First-principles data

hybrid DFT (HSE06) gives a pair made of Sr incorporated on the Hf sublattice and Al incorporated on the Zr sublattice in ordered Hf<sub>0.5</sub>Zr<sub>0.5</sub>O<sub>2</sub> (Pc, monoclinic) (an ordered alloy) a metastable (-2/-3) charge transition level above the VBM of 1.50 eV and a metastable (-2/-3) charge transition level below the CBM of 4.08 eV. DFT (r2SCAN) gives Si on Al's site next to a vacancy of N in wurtzite AlN (P63mc) a metastable (+3/+2) charge transition level above the VBM of -0.10 eV, a metastable (-1/-2) charge transition level above the VBM of 4.59 eV and a metastable (-2/-3) charge transition level above the VBM of 4.52 eV.